compound, system, functional, remark, In 1s XPS binding energy shift (initial-state approximation) referenced to the mean of all In sites in the defect-free film [eV], initial-state In 1s core-level binding energy shift relative to the same atom in the defect-free structure [eV]
amorphous 4:2:3 indium-gallium-zinc oxide, "In atom (neighbours O at 2.02, 2.14, 2.19, 2.26 and 2.29 Å; H at 1.94 Å; nearest metal In at 3.07 Å; 1.94 Å from the defect) at an O vacancy holding two H (charge +2; as one H on metal and a hydroxyl; the missing O was bonded to 3 In and 1 Zn; nearest metals In at 2.0 Å, Zn at 2.1 Å, In at 2.3 Å, In at 2.7 Å and Ga at 3.1 Å)", r2SCAN meta-GGA, "not checked against measurements; a learned potential made the glass; without the cell's charged background, about 0.2 eV higher per unit of positive charge; with the core hole its sign may differ", -0.05, 0.26
amorphous In2O3, "In atom (bonded to 5 O; 2.82 Å from the defect) at an O vacancy holding one H (charge -1; as H on metal; the missing O was bonded to 3 In; nearest metals In at 1.4 Å, In at 1.9 Å, In at 2.3 Å, In at 3.1 Å and In at 3.8 Å)", r2SCAN meta-GGA, "not checked against measurements; a learned potential made the glass; metals trap two of the electrons, and in HSE06 such forms are almost never as stable as charge +1; without the cell's charged background, about 0.2 eV higher per unit of positive charge; with the core hole its sign may differ", -0.36, -0.10
amorphous 1:1:2 indium-gallium-zinc oxide, "In atom (bonded to 5 O and 1 H; to 5 O without the defect; 2.42 Å from the defect) at interstitial H (charge -1; as H on metal; nearest metals Ga at 1.6 Å, Ga at 2.4 Å, In at 2.4 Å, Zn at 2.5 Å and Zn at 3.2 Å)", r2SCAN meta-GGA, "not checked against measurements; a learned potential made the glass; usually not the lowest form at this charge; without the cell's charged background, about 0.2 eV higher per unit of positive charge; with the core hole its sign may differ", -0.33, 0.19
amorphous 2:2:1 indium-gallium-zinc oxide, "In atom (neighbours O at 2.05, 2.15, 2.26, 2.40 and 2.64 Å; H at 1.72 Å; nearest metal Ga at 3.20 Å; 1.72 Å from the defect) at interstitial H (charge -1; as H on metal; nearest metals In at 1.7 Å, Ga at 2.5 Å, Ga at 2.6 Å, Ga at 3.3 Å and Ga at 3.3 Å)", r2SCAN meta-GGA, "not checked against measurements; a learned potential made the glass; the structure isn't a minimum in HSE06; usually not the lowest form at this charge; without the cell's charged background, about 0.2 eV higher per unit of positive charge; with the core hole its sign may differ", 0.06, -0.53